First-principles data

Li2Hg2PSb (R3m, no. 160), -1.5% uniaxial strain along [1-100] | DFT-r2SCAN (remark: without LO-TO splitting) | highest zone-center phonon 295 cm⁻¹
L12 Fe3Ga, +3% shear strain between [001] and [110] | DFT-HSE06 | magnetic moment 2.1 μB per atom